{"formula": "surface-bound NH on the (100) facet of rhodium", "case": "cell cross-section 1.16 nm^2", "xc": "RPBE//rev-vdW-DF2", "mean formation energy per adsorbate (0.9 per nm², against NH3(g) and H2(g)) [eV]": 0.10, "mean formation energy per adsorbate (3.4 per nm², against NH3(g) and H2(g)) [eV]": 0.12, "mean formation energy per adsorbate (5.2 per nm², against NH3(g) and H2(g)) [eV]": 0.23, "mean formation energy per adsorbate (6.9 per nm², against NH3(g) and H2(g)) [eV]": 0.28}
{"formula": "an adlayer of Cp on Al/Cu-terminated θ-CuAl2(101)", "case": "1.88 nm² cell", "xc": "rev-vdW-DF2", "remark": "not checked against measurements; the surface itself rearranges", "mean formation energy per adsorbate (3.7 per nm², against CH4(g) and H2(g)) [eV]": 5.49}
{"formula": "cyclopentadienyl overlayer on NiAl(100) (Al-terminated)", "case": "cell cross-section 1.49 nm^2", "xc": "rev-vdW-DF2", "remark": "not checked against measurements; a forced packing, past saturation", "mean formation energy per adsorbate (5.4 per nm², against CH4(g) and H2(g)) [eV]": 5.30}
{"formula": "Ni2Al3(10-11)-Al surface carrying an atomic N adlayer", "case": "cell cross-section 1.21 nm^2", "xc": "optB88-vdW//rev-vdW-DF2", "remark": "not checked against measurements; the surface itself rearranges", "mean formation energy per adsorbate (10.8 per nm², against N2(g)) [eV]": -1.58}
{"formula": "Al/Cu-terminated η2-CuAl(001) slab (axes b < c < a) with adsorbed OH", "case": "cell cross-section 1.23 nm^2", "xc": "r²SCAN+rVV10//rev-vdW-DF2", "remark": "not checked against measurements; the surface itself rearranges; at best metastable in rev-vdW-DF2; lies above a mixture of thinner and denser layers in rev-vdW-DF2; may be far too high, as forms that rebuild the surface were set aside", "mean formation energy per adsorbate (8.1 per nm², against H2O(g) and H2(g)) [eV]": -1.45, "mean formation energy per adsorbate (12.2 per nm², against H2O(g) and H2(g)) [eV]": -1.33}
{"formula": "an adlayer of atomic Al on Al-terminated D023-ZrAl3(110)", "case": "1.47 nm² cell", "xc": "r²SCAN+rVV10//rev-vdW-DF2", "remark": "not checked against measurements", "mean formation energy per adsorbate (0.7 per nm², against Al(s)) [eV]": 0.05, "mean formation energy per adsorbate (2.0 per nm², against Al(s)) [eV]": 0.06, "mean formation energy per adsorbate (16.3 per nm², against Al(s)) [eV]": 0.02}
{"formula": "oxygen adatom layer on the RuAl(110) surface exposing both aluminum and ruthenium", "case": "cell cross-section 1.01 nm^2", "xc": "rev-vdW-DF2", "remark": "not checked against measurements; the surface itself rearranges", "mean formation energy per adsorbate (9.9 per nm², against O2(g)) [eV]": -3.13, "mean formation energy per adsorbate (11.8 per nm², against O2(g)) [eV]": -3.12}
{"formula": "adlayer of PtCp on Pt(111)", "case": "cell cross-section 1.69 nm^2", "xc": "r²SCAN+rVV10//rev-vdW-DF2", "remark": "not checked against measurements; lies above a mixture of thinner and denser layers in rev-vdW-DF2", "mean formation energy per adsorbate (1.8 per nm², against Pt(s), CH4(g) and H2(g)) [eV]": 5.71, "mean formation energy per adsorbate (3.0 per nm², against Pt(s), CH4(g) and H2(g)) [eV]": 5.89}
{"formula": "surface-bound Al(CH3) on the (100) facet of iridium", "case": "cell cross-section 1.19 nm^2", "xc": "RPBE//rev-vdW-DF2", "remark": "not checked against measurements", "mean formation energy per adsorbate (0.8 per nm², against Al(s), CH4(g) and H2(g)) [eV]": -1.83, "mean formation energy per adsorbate (6.7 per nm², against Al(s), CH4(g) and H2(g)) [eV]": -1.84, "mean formation energy per adsorbate (8.4 per nm², against Al(s), CH4(g) and H2(g)) [eV]": -1.50, "mean formation energy per adsorbate (9.2 per nm², against Al(s), CH4(g) and H2(g)) [eV]": -1.29, "mean formation energy per adsorbate (10.1 per nm², against Al(s), CH4(g) and H2(g)) [eV]": -1.12}